Relaxed structures from a DFT study of these cases:
- a 2-atom Fe cluster on TiN(111), with a full layer of O in the places of the next N
- a single Fe adatom on TiN(111), with a full layer of O in the places of the next N
- a 3-atom Fe cluster on TiN(111), with a full layer of O in the places of the next N
- a 4-atom Fe cluster on TiN(111), with a full layer of O in the places of the next N
- a 5-atom Fe cluster on TiN(111), with a full layer of O in the places of the next N
- a 6-atom Fe cluster on TiN(111), with a full layer of O in the places of the next N

They can include metastable forms and reference structures, such as a clean host or a free molecule. Learned potentials proposed many of the starting structures, and made any amorphous part.

A slab (Fe5N36O24Ti48, net moment 16.6 μB), relaxed in RPBE with the first 48 atoms held:
113
Lattice="10.3475 0 0 -5.1737 8.9612 0 0 0 27.7" pbc="T T F"
O 1.725 0 2
O 6.898 0 2
O -0.862 1.494 2
O 4.311 1.494 2
O 1.725 2.987 2
O 6.898 2.987 2
O -0.862 4.481 2
O 4.311 4.481 2
O -3.449 5.974 2
O 1.725 5.974 2
O -0.862 7.468 2
O 4.311 7.468 2
Ti 3.449 0 2.95
Ti 8.623 0 2.95
Ti 0.862 1.494 2.95
Ti 6.036 1.494 2.95
Ti -1.725 2.987 2.95
Ti 3.449 2.987 2.95
Ti 0.862 4.481 2.95
Ti 6.036 4.481 2.95
Ti -1.725 5.974 2.95
Ti 3.449 5.974 2.95
Ti -4.312 7.468 2.95
Ti 0.862 7.468 2.95
N 0 0 4.17
N 5.174 0 4.17
N 2.587 1.494 4.17
N 7.761 1.494 4.17
N 0 2.987 4.17
N 5.174 2.987 4.17
N -2.587 4.481 4.17
N 2.587 4.481 4.17
N 0 5.974 4.17
N 5.174 5.974 4.17
N -2.587 7.468 4.17
N 2.587 7.468 4.17
Ti 1.725 0 5.389
Ti 6.898 0 5.389
Ti -0.862 1.494 5.389
Ti 4.311 1.494 5.389
Ti 1.725 2.987 5.389
Ti 6.898 2.987 5.389
Ti -0.862 4.481 5.389
Ti 4.311 4.481 5.389
Ti -3.449 5.974 5.389
Ti 1.725 5.974 5.389
Ti -0.862 7.468 5.389
Ti 4.311 7.468 5.389
N 8.625 0.001 6.644
N 0.861 1.492 6.644
N 6.035 1.495 6.644
N -1.726 2.989 6.643
N 3.445 2.984 6.644
N 0.862 4.482 6.644
N 6.031 4.48 6.645
N -1.721 5.978 6.645
N 3.45 5.971 6.645
N -4.309 7.464 6.643
N 0.867 7.47 6.644
N -1.722 8.959 6.645
Ti 2.583 1.484 7.88
Ti 7.759 1.495 7.883
Ti 0 2.989 7.883
Ti 5.164 2.986 7.886
Ti -2.592 4.49 7.872
Ti 2.587 4.476 7.896
Ti 0.006 5.982 7.886
Ti 5.171 5.98 7.892
Ti -2.59 7.473 7.892
Ti 2.597 7.467 7.881
Ti -5.167 8.95 7.892
Ti 0.004 8.958 7.896
N 1.729 0.003 9.134
N 6.887 0.002 9.134
N -0.869 1.506 9.12
N 4.314 1.496 9.14
N 1.728 2.998 9.134
N 6.902 2.981 9.137
N -0.859 4.475 9.137
N 4.314 4.478 9.135
N -3.446 5.969 9.134
N 1.721 5.973 9.14
N -0.861 7.464 9.134
N 4.307 7.465 9.135
Ti 8.604 0.02 10.308
Ti 0.855 1.52 10.308
Ti 3.44 5.955 10.335
Ti -4.311 7.468 10.309
Ti -1.703 8.959 10.335
Ti 6.029 1.491 10.418
Ti -1.727 2.991 10.416
Ti 3.458 3.009 10.371
Ti 0.868 4.485 10.418
Ti 6.05 4.451 10.355
Ti -1.706 5.948 10.355
Ti 0.839 7.47 10.371
O -0.027 0.048 11.404
O 5.177 0.002 11.389
O 7.759 1.5 11.378
O -0.004 2.992 11.378
O 5.172 2.981 11.383
O -2.585 4.477 11.377
O 2.583 4.479 11.389
O 0.006 5.973 11.383
O 2.575 1.5 11.496
O 5.198 5.944 11.469
O -2.573 7.432 11.469
O 2.587 7.482 11.496
Fe 5.182 6.463 13.346
Fe -3.011 7.707 13.346
Fe 2.258 1.05 13.37
Fe 3.138 7.533 13.371
Fe -5.105 8.846 13.365

A slab (Fe5N36O24Ti48, net moment 15.7 μB), relaxed in RPBE with the first 48 atoms held:
113
Lattice="10.3475 0 0 -5.1737 8.9612 0 0 0 27.7" pbc="T T F"
O 1.725 0 2
O 6.898 0 2
O -0.862 1.494 2
O 4.311 1.494 2
O 1.725 2.987 2
O 6.898 2.987 2
O -0.862 4.481 2
O 4.311 4.481 2
O -3.449 5.974 2
O 1.725 5.974 2
O -0.862 7.468 2
O 4.311 7.468 2
Ti 3.449 0 2.95
Ti 8.623 0 2.95
Ti 0.862 1.494 2.95
Ti 6.036 1.494 2.95
Ti -1.725 2.987 2.95
Ti 3.449 2.987 2.95
Ti 0.862 4.481 2.95
Ti 6.036 4.481 2.95
Ti -1.725 5.974 2.95
Ti 3.449 5.974 2.95
Ti -4.312 7.468 2.95
Ti 0.862 7.468 2.95
N 0 0 4.17
N 5.174 0 4.17
N 2.587 1.494 4.17
N 7.761 1.494 4.17
N 0 2.987 4.17
N 5.174 2.987 4.17
N -2.587 4.481 4.17
N 2.587 4.481 4.17
N 0 5.974 4.17
N 5.174 5.974 4.17
N -2.587 7.468 4.17
N 2.587 7.468 4.17
Ti 1.725 0 5.389
Ti 6.898 0 5.389
Ti -0.862 1.494 5.389
Ti 4.311 1.494 5.389
Ti 1.725 2.987 5.389
Ti 6.898 2.987 5.389
Ti -0.862 4.481 5.389
Ti 4.311 4.481 5.389
Ti -3.449 5.974 5.389
Ti 1.725 5.974 5.389
Ti -0.862 7.468 5.389
Ti 4.311 7.468 5.389
N 3.449 0.003 6.65
N 0.868 1.489 6.648
N 6.034 1.487 6.647
N 3.446 2.981 6.647
N 8.624 2.982 6.636
N 0.867 4.481 6.643
N 6.028 4.481 6.638
N -1.723 5.98 6.636
N 3.447 5.98 6.647
N -4.314 7.475 6.647
N 0.868 7.472 6.648
N 3.449 8.959 6.65
Ti 10.341 0.007 7.923
Ti 2.591 1.494 7.914
Ti 7.759 1.496 7.882
Ti 0.002 2.983 7.871
Ti 5.175 2.981 7.871
Ti 2.598 4.481 7.897
Ti 7.755 4.481 7.858
Ti 0.002 5.979 7.871
Ti 5.175 5.981 7.871
Ti -2.588 7.465 7.882
Ti 2.59 7.468 7.914
Ti -0.006 8.954 7.923
N -0.851 1.476 9.137
N 1.726 2.975 9.145
N 6.893 2.971 9.106
N -0.84 4.481 9.09
N 4.295 4.481 9.121
N -3.454 5.99 9.106
N 1.726 5.987 9.145
N -0.851 7.486 9.137
N 1.725 -0.001 9.168
N 6.899 0.001 9.168
N 4.302 1.493 9.159
N 4.302 7.468 9.159
Ti -1.686 2.959 10.233
Ti 6.008 4.481 10.22
Ti -1.686 6.002 10.233
Ti 0.912 4.481 10.345
Ti 8.61 0.005 10.419
Ti 0.86 1.498 10.424
Ti 6.007 1.48 10.376
Ti 3.441 2.971 10.399
Ti 3.441 5.991 10.399
Ti 0.86 7.463 10.425
Ti 6.007 7.481 10.376
Ti -1.738 8.956 10.419
O -2.556 4.481 11.346
O 10.342 0.003 11.399
O 2.582 1.497 11.406
O 2.597 4.481 11.393
O 2.582 7.464 11.406
O -0.006 8.958 11.399
O 7.737 1.576 11.5
O -0.035 3.058 11.465
O 5.189 3.061 11.502
O -0.035 5.904 11.465
O 5.189 5.901 11.502
O -2.611 7.386 11.5
Fe 7.504 3.036 12.927
Fe -0.905 4.481 12.92
Fe -2.843 5.926 12.927
Fe 5.587 4.481 13.042
Fe 7.646 4.481 14.711

A slab (Fe6N36O24Ti48, net moment 20.9 μB), relaxed in r2SCAN+rVV10 with the first 48 atoms held:
114
Lattice="10.3475 0 0 -5.1737 8.9612 0 0 0 27.7" pbc="T T F"
O 1.725 0 2
O 6.898 0 2
O -0.862 1.494 2
O 4.311 1.494 2
O 1.725 2.987 2
O 6.898 2.987 2
O -0.862 4.481 2
O 4.311 4.481 2
O -3.449 5.974 2
O 1.725 5.974 2
O -0.862 7.468 2
O 4.311 7.468 2
Ti 3.449 0 2.95
Ti 8.623 0 2.95
Ti 0.862 1.494 2.95
Ti 6.036 1.494 2.95
Ti -1.725 2.987 2.95
Ti 3.449 2.987 2.95
Ti 0.862 4.481 2.95
Ti 6.036 4.481 2.95
Ti -1.725 5.974 2.95
Ti 3.449 5.974 2.95
Ti -4.312 7.468 2.95
Ti 0.862 7.468 2.95
N 0 0 4.17
N 5.174 0 4.17
N 2.587 1.494 4.17
N 7.761 1.494 4.17
N 0 2.987 4.17
N 5.174 2.987 4.17
N -2.587 4.481 4.17
N 2.587 4.481 4.17
N 0 5.974 4.17
N 5.174 5.974 4.17
N -2.587 7.468 4.17
N 2.587 7.468 4.17
Ti 1.725 0 5.389
Ti 6.898 0 5.389
Ti -0.862 1.494 5.389
Ti 4.311 1.494 5.389
Ti 1.725 2.987 5.389
Ti 6.898 2.987 5.389
Ti -0.862 4.481 5.389
Ti 4.311 4.481 5.389
Ti -3.449 5.974 5.389
Ti 1.725 5.974 5.389
Ti -0.862 7.468 5.389
Ti 4.311 7.468 5.389
N 3.452 0.002 6.611
N 0.859 1.494 6.612
N 6.038 1.492 6.611
N -1.724 2.99 6.612
N 3.448 2.988 6.611
N 0.859 4.483 6.612
N 6.038 4.481 6.61
N -1.725 5.976 6.613
N 3.447 5.973 6.613
N -4.312 7.467 6.614
N 0.864 7.469 6.613
N 3.451 8.956 6.612
Ti 0.003 0.001 7.836
Ti 5.174 0.001 7.834
Ti 2.581 1.491 7.839
Ti 7.771 1.489 7.83
Ti 0.004 2.99 7.836
Ti 5.174 2.986 7.826
Ti -2.588 4.485 7.838
Ti 2.577 4.479 7.826
Ti -0.002 5.981 7.844
Ti 5.17 5.97 7.836
Ti -2.585 7.475 7.828
Ti 2.587 7.464 7.847
N 4.322 1.488 9.046
N 9.479 1.494 9.062
N 1.721 2.996 9.058
N 6.894 2.997 9.06
N -0.861 4.476 9.062
N 4.32 4.492 9.061
N 1.73 5.975 9.069
N 6.898 5.968 9.066
N -0.858 7.461 9.065
N 4.308 7.471 9.062
N -3.452 8.955 9.056
N 1.717 8.959 9.067
Ti 0.856 1.497 10.218
Ti 3.48 2.988 10.206
Ti 6.019 7.439 10.236
Ti -1.721 8.955 10.217
Ti 6.062 1.519 10.262
Ti 8.592 2.984 10.271
Ti 0.851 4.513 10.253
Ti 6.037 4.477 10.338
Ti -1.706 5.948 10.273
Ti 3.463 5.999 10.285
Ti 0.876 7.444 10.291
Ti 3.413 8.96 10.276
O 2.604 1.511 11.239
O 7.766 1.493 11.263
O -0.03 2.997 11.341
O 5.169 2.986 11.255
O 7.756 4.483 11.261
O -0.007 5.981 11.274
O 5.176 5.965 11.268
O -2.587 7.442 11.343
O 2.59 7.467 11.268
O 5.156 8.952 11.333
O 5.183 0.025 11.359
O 2.61 4.469 11.357
Fe 0.411 0.251 13.196
Fe 4.601 0.279 13.175
Fe 2.429 1.44 13.199
Fe 0.429 2.787 13.195
Fe 2.506 3.884 13.186
Fe -2.554 7.985 13.182

A slab (Fe6N36O24Ti48, net moment 20.8 μB), relaxed in r2SCAN+rVV10 with the first 48 atoms held:
114
Lattice="10.3475 0 0 -5.1737 8.9612 0 0 0 27.7" pbc="T T F"
O 1.725 0 2
O 6.898 0 2
O -0.862 1.494 2
O 4.311 1.494 2
O 1.725 2.987 2
O 6.898 2.987 2
O -0.862 4.481 2
O 4.311 4.481 2
O -3.449 5.974 2
O 1.725 5.974 2
O -0.862 7.468 2
O 4.311 7.468 2
Ti 3.449 0 2.95
Ti 8.623 0 2.95
Ti 0.862 1.494 2.95
Ti 6.036 1.494 2.95
Ti -1.725 2.987 2.95
Ti 3.449 2.987 2.95
Ti 0.862 4.481 2.95
Ti 6.036 4.481 2.95
Ti -1.725 5.974 2.95
Ti 3.449 5.974 2.95
Ti -4.312 7.468 2.95
Ti 0.862 7.468 2.95
N 0 0 4.17
N 5.174 0 4.17
N 2.587 1.494 4.17
N 7.761 1.494 4.17
N 0 2.987 4.17
N 5.174 2.987 4.17
N -2.587 4.481 4.17
N 2.587 4.481 4.17
N 0 5.974 4.17
N 5.174 5.974 4.17
N -2.587 7.468 4.17
N 2.587 7.468 4.17
Ti 1.725 0 5.389
Ti 6.898 0 5.389
Ti -0.862 1.494 5.389
Ti 4.311 1.494 5.389
Ti 1.725 2.987 5.389
Ti 6.898 2.987 5.389
Ti -0.862 4.481 5.389
Ti 4.311 4.481 5.389
Ti -3.449 5.974 5.389
Ti 1.725 5.974 5.389
Ti -0.862 7.468 5.389
Ti 4.311 7.468 5.389
N 0.863 1.492 6.613
N 6.034 1.492 6.606
N -1.726 2.991 6.606
N 3.444 2.99 6.608
N 0.86 4.48 6.615
N 6.036 4.487 6.608
N -1.724 5.978 6.614
N 3.447 5.973 6.616
N -4.306 7.472 6.615
N 0.863 7.461 6.613
N -1.723 8.959 6.613
N 3.452 8.954 6.609
Ti 10.341 0.003 7.838
Ti 2.594 1.491 7.838
Ti 7.772 1.486 7.816
Ti -0.01 2.982 7.828
Ti 5.168 2.995 7.81
Ti -2.588 4.486 7.828
Ti 2.58 4.477 7.841
Ti 5.177 5.983 7.833
Ti 2.583 7.47 7.841
Ti 0.008 8.956 7.821
Ti -0.001 5.971 7.855
Ti -2.58 7.47 7.857
N -0.851 1.487 9.048
N 4.285 1.497 9.049
N 6.895 3.006 9.022
N 1.723 8.95 9.048
N 1.73 2.992 9.07
N -0.858 4.489 9.067
N 4.305 4.476 9.064
N -3.44 5.968 9.076
N 1.728 5.979 9.074
N -0.867 7.468 9.085
N 4.314 7.469 9.07
N -3.441 8.956 9.072
Ti 6.013 1.517 10.136
Ti 8.617 0.016 10.222
Ti 0.906 1.495 10.241
Ti -1.714 2.983 10.179
Ti 3.462 2.996 10.341
Ti 0.877 4.506 10.287
Ti 6.009 4.504 10.275
Ti -1.729 5.965 10.324
Ti 3.458 5.963 10.276
Ti -4.295 7.444 10.279
Ti 0.833 7.448 10.272
Ti -1.726 8.952 10.315
O 2.604 1.5 11.265
O 7.672 1.534 11.276
O 0.004 2.981 11.337
O 5.194 2.975 11.259
O 2.591 4.473 11.262
O -0.001 5.961 11.275
O 5.173 5.977 11.261
O -2.584 7.469 11.27
O 2.597 7.462 11.349
O -5.161 8.959 11.327
O 5.23 0.054 11.354
O 7.723 4.399 11.357
Fe 6.298 0.764 12.915
Fe 7.568 3.01 12.861
Fe 10.002 0.213 13.22
Fe -0.502 2.596 13.171
Fe 2.706 8.049 13.196
Fe 8.222 1.21 14.316

A slab (Fe6N36O24Ti48, net moment 20.8 μB), relaxed in r2SCAN+rVV10 with the first 48 atoms held:
114
Lattice="10.3475 0 0 -5.1737 8.9612 0 0 0 27.7" pbc="T T F"
O 1.725 0 2
O 6.898 0 2
O -0.862 1.494 2
O 4.311 1.494 2
O 1.725 2.987 2
O 6.898 2.987 2
O -0.862 4.481 2
O 4.311 4.481 2
O -3.449 5.974 2
O 1.725 5.974 2
O -0.862 7.468 2
O 4.311 7.468 2
Ti 3.449 0 2.95
Ti 8.623 0 2.95
Ti 0.862 1.494 2.95
Ti 6.036 1.494 2.95
Ti -1.725 2.987 2.95
Ti 3.449 2.987 2.95
Ti 0.862 4.481 2.95
Ti 6.036 4.481 2.95
Ti -1.725 5.974 2.95
Ti 3.449 5.974 2.95
Ti -4.312 7.468 2.95
Ti 0.862 7.468 2.95
N 0 0 4.17
N 5.174 0 4.17
N 2.587 1.494 4.17
N 7.761 1.494 4.17
N 0 2.987 4.17
N 5.174 2.987 4.17
N -2.587 4.481 4.17
N 2.587 4.481 4.17
N 0 5.974 4.17
N 5.174 5.974 4.17
N -2.587 7.468 4.17
N 2.587 7.468 4.17
Ti 1.725 0 5.389
Ti 6.898 0 5.389
Ti -0.862 1.494 5.389
Ti 4.311 1.494 5.389
Ti 1.725 2.987 5.389
Ti 6.898 2.987 5.389
Ti -0.862 4.481 5.389
Ti 4.311 4.481 5.389
Ti -3.449 5.974 5.389
Ti 1.725 5.974 5.389
Ti -0.862 7.468 5.389
Ti 4.311 7.468 5.389
N 3.455 0.004 6.615
N 0.866 1.486 6.608
N 6.036 1.492 6.614
N 3.452 2.986 6.614
N 8.62 2.986 6.606
N 0.862 4.483 6.606
N 6.031 4.483 6.61
N -1.726 5.979 6.607
N 3.447 5.974 6.615
N 0.862 7.472 6.613
N 6.032 7.465 6.615
N 3.448 8.955 6.614
Ti 10.343 0.001 7.838
Ti 2.584 1.496 7.836
Ti 7.767 1.491 7.824
Ti 0.008 2.976 7.812
Ti 5.181 2.985 7.846
Ti 2.58 4.476 7.827
Ti 7.755 4.485 7.813
Ti -0.001 5.98 7.823
Ti 5.166 5.971 7.845
Ti -2.587 7.475 7.829
Ti 5.181 0.003 7.855
Ti 2.583 7.462 7.856
N 9.482 1.481 9.048
N 1.738 2.98 9.045
N -0.867 4.496 9.02
N 1.726 -0.001 9.067
N 4.316 1.49 9.074
N 6.877 2.99 9.057
N 4.317 4.486 9.075
N 1.731 5.989 9.063
N 6.893 5.968 9.064
N -0.854 7.462 9.073
N 4.314 7.47 9.074
N 1.718 8.96 9.085
Ti 0.855 1.509 10.219
Ti 8.602 3.002 10.151
Ti 0.877 4.489 10.162
Ti 6.024 1.485 10.309
Ti 3.492 2.991 10.251
Ti 6.05 4.486 10.336
Ti -1.75 6.001 10.274
Ti 3.464 5.993 10.293
Ti 0.857 7.454 10.33
Ti 6.044 7.451 10.276
Ti -1.708 8.94 10.278
Ti 3.421 8.935 10.266
O -0.052 3.022 11.239
O 2.595 1.49 11.331
O 5.19 2.993 11.27
O -2.545 4.48 11.275
O -0.045 5.891 11.339
O 5.179 5.971 11.265
O -2.589 7.472 11.258
O 2.582 7.454 11.276
O -5.165 8.955 11.342
O 0.001 8.958 11.271
O 7.809 1.539 11.367
O 2.568 4.471 11.352
Fe -0.39 4.339 12.77
Fe 8.693 2.089 13.044
Fe 0.079 0.528 13.203
Fe 2.172 1.697 13.213
Fe 1.939 4.062 13.154
Fe 0.341 2.656 14.306

A slab (Fe6N36O24Ti48, net moment 19 μB), relaxed in RPBE with the first 48 atoms held:
114
Lattice="10.3475 0 0 -5.1737 8.9612 0 0 0 27.7" pbc="T T F"
O 1.725 0 2
O 6.898 0 2
O -0.862 1.494 2
O 4.311 1.494 2
O 1.725 2.987 2
O 6.898 2.987 2
O -0.862 4.481 2
O 4.311 4.481 2
O -3.449 5.974 2
O 1.725 5.974 2
O -0.862 7.468 2
O 4.311 7.468 2
Ti 3.449 0 2.95
Ti 8.623 0 2.95
Ti 0.862 1.494 2.95
Ti 6.036 1.494 2.95
Ti -1.725 2.987 2.95
Ti 3.449 2.987 2.95
Ti 0.862 4.481 2.95
Ti 6.036 4.481 2.95
Ti -1.725 5.974 2.95
Ti 3.449 5.974 2.95
Ti -4.312 7.468 2.95
Ti 0.862 7.468 2.95
N 0 0 4.17
N 5.174 0 4.17
N 2.587 1.494 4.17
N 7.761 1.494 4.17
N 0 2.987 4.17
N 5.174 2.987 4.17
N -2.587 4.481 4.17
N 2.587 4.481 4.17
N 0 5.974 4.17
N 5.174 5.974 4.17
N -2.587 7.468 4.17
N 2.587 7.468 4.17
Ti 1.725 0 5.389
Ti 6.898 0 5.389
Ti -0.862 1.494 5.389
Ti 4.311 1.494 5.389
Ti 1.725 2.987 5.389
Ti 6.898 2.987 5.389
Ti -0.862 4.481 5.389
Ti 4.311 4.481 5.389
Ti -3.449 5.974 5.389
Ti 1.725 5.974 5.389
Ti -0.862 7.468 5.389
Ti 4.311 7.468 5.389
N 3.452 0.003 6.644
N 0.86 1.493 6.644
N 6.038 1.492 6.644
N -1.724 2.988 6.644
N 3.447 2.988 6.644
N 0.859 4.483 6.644
N 6.036 4.481 6.642
N -1.726 5.977 6.644
N 3.446 5.973 6.645
N -4.312 7.468 6.646
N 0.865 7.47 6.645
N 3.452 8.957 6.644
Ti 0.004 0.001 7.891
Ti 5.174 0 7.885
Ti 2.581 1.492 7.896
Ti 7.769 1.486 7.883
Ti 0.004 2.988 7.886
Ti 5.173 2.985 7.881
Ti -2.587 4.485 7.883
Ti 2.578 4.478 7.878
Ti -0.003 5.983 7.895
Ti 5.167 5.971 7.889
Ti -2.587 7.478 7.882
Ti 2.588 7.467 7.902
N 4.321 1.491 9.123
N 9.481 1.492 9.138
N 1.722 2.995 9.134
N 6.893 2.993 9.132
N -0.864 4.477 9.131
N 4.318 4.491 9.133
N 1.729 5.975 9.14
N 6.897 5.969 9.135
N -0.858 7.463 9.137
N 4.307 7.471 9.139
N -3.451 8.957 9.133
N 1.721 8.96 9.143
Ti 0.859 1.497 10.32
Ti 3.478 2.996 10.31
Ti 0.849 4.507 10.343
Ti 6.02 7.444 10.331
Ti -1.719 8.954 10.31
Ti 6.058 1.511 10.363
Ti 8.593 2.983 10.359
Ti 6.036 4.48 10.425
Ti -1.706 5.954 10.363
Ti 3.46 5.996 10.378
Ti 0.875 7.448 10.379
Ti 3.424 8.959 10.38
O 2.625 1.516 11.377
O 7.763 1.495 11.384
O 5.177 2.991 11.371
O 7.755 4.482 11.378
O -0.009 5.977 11.386
O 5.176 5.965 11.386
O 2.588 7.465 11.391
O 5.182 0.012 11.504
O -0.039 2.992 11.454
O 2.596 4.474 11.496
O -2.6 7.435 11.457
O 5.171 8.956 11.498
Fe 0.573 0.342 13.332
Fe 4.573 0.081 13.358
Fe 2.555 1.493 13.39
Fe 0.398 2.789 13.357
Fe 2.342 3.933 13.357
Fe -2.564 7.938 13.357

A slab (Fe6N36O24Ti48, net moment 20.5 μB), relaxed in RPBE with the first 48 atoms held:
114
Lattice="10.3475 0 0 -5.1737 8.9612 0 0 0 27.7" pbc="T T F"
O 1.725 0 2
O 6.898 0 2
O -0.862 1.494 2
O 4.311 1.494 2
O 1.725 2.987 2
O 6.898 2.987 2
O -0.862 4.481 2
O 4.311 4.481 2
O -3.449 5.974 2
O 1.725 5.974 2
O -0.862 7.468 2
O 4.311 7.468 2
Ti 3.449 0 2.95
Ti 8.623 0 2.95
Ti 0.862 1.494 2.95
Ti 6.036 1.494 2.95
Ti -1.725 2.987 2.95
Ti 3.449 2.987 2.95
Ti 0.862 4.481 2.95
Ti 6.036 4.481 2.95
Ti -1.725 5.974 2.95
Ti 3.449 5.974 2.95
Ti -4.312 7.468 2.95
Ti 0.862 7.468 2.95
N 0 0 4.17
N 5.174 0 4.17
N 2.587 1.494 4.17
N 7.761 1.494 4.17
N 0 2.987 4.17
N 5.174 2.987 4.17
N -2.587 4.481 4.17
N 2.587 4.481 4.17
N 0 5.974 4.17
N 5.174 5.974 4.17
N -2.587 7.468 4.17
N 2.587 7.468 4.17
Ti 1.725 0 5.389
Ti 6.898 0 5.389
Ti -0.862 1.494 5.389
Ti 4.311 1.494 5.389
Ti 1.725 2.987 5.389
Ti 6.898 2.987 5.389
Ti -0.862 4.481 5.389
Ti 4.311 4.481 5.389
Ti -3.449 5.974 5.389
Ti 1.725 5.974 5.389
Ti -0.862 7.468 5.389
Ti 4.311 7.468 5.389
N 0.863 1.493 6.646
N 6.035 1.492 6.639
N -1.726 2.99 6.639
N 3.445 2.99 6.641
N 0.86 4.48 6.647
N 6.036 4.487 6.641
N -1.724 5.977 6.647
N 3.447 5.973 6.648
N -4.306 7.472 6.647
N 0.862 7.462 6.645
N -1.723 8.959 6.645
N 3.452 8.955 6.641
Ti 10.342 0.002 7.889
Ti 2.593 1.491 7.893
Ti 7.77 1.486 7.872
Ti -0.008 2.983 7.881
Ti 5.17 2.994 7.864
Ti -2.587 4.485 7.882
Ti 2.579 4.478 7.894
Ti -0.001 5.971 7.907
Ti 5.176 5.984 7.886
Ti -2.58 7.471 7.909
Ti 2.583 7.47 7.893
Ti 0.008 8.956 7.874
N -0.852 1.489 9.121
N 4.288 1.496 9.122
N 1.729 2.991 9.143
N 6.896 3.003 9.098
N -0.859 4.486 9.142
N 4.305 4.478 9.136
N -3.441 5.969 9.147
N 1.727 5.978 9.148
N 4.313 7.469 9.143
N 1.723 8.95 9.121
N -3.441 8.957 9.146
N -0.866 7.466 9.159
Ti 6.015 1.512 10.238
Ti 8.618 0.01 10.316
Ti 0.901 1.495 10.336
Ti -1.717 2.985 10.286
Ti 3.458 2.995 10.43
Ti 0.873 4.501 10.379
Ti 6.013 4.499 10.368
Ti -1.727 5.967 10.415
Ti 3.456 5.964 10.372
Ti -4.296 7.445 10.371
Ti 0.836 7.451 10.368
Ti -1.725 8.952 10.409
O 2.602 1.499 11.386
O 7.687 1.523 11.395
O 5.185 2.978 11.378
O 2.59 4.474 11.385
O -0.001 5.964 11.396
O 5.174 5.974 11.38
O -2.583 7.468 11.395
O 5.231 0.049 11.486
O 0.001 2.978 11.477
O 7.724 4.409 11.484
O 2.598 7.466 11.488
O -5.167 8.959 11.465
Fe 7.592 2.993 13.044
Fe 6.309 0.791 13.107
Fe 10.025 0.196 13.401
Fe -0.459 2.605 13.376
Fe 2.702 8.028 13.394
Fe 8.24 1.204 14.565
